Computed values

Q: What does rev-vdW-DF2 give for Sc(CH<sub>3</sub>NC(CH<sub>3</sub>)NCH<sub>2</sub>)/Al<sub>3</sub>Sc(111) (Al/Sc termination)?
A: The shortest bond from adsorbate Sc to surface Al is 2.72 Å, the shortest bond from adsorbate Sc to surface Sc is 3.34 Å, the shortest bond from adsorbate C to surface Al is 2.22 Å, the shortest bond from adsorbate C to surface Sc is 2.54 Å, the shortest bond from adsorbate N to surface Sc is 2.27 Å and the longest Sc-N bond length within the adsorbate is 2.19 Å.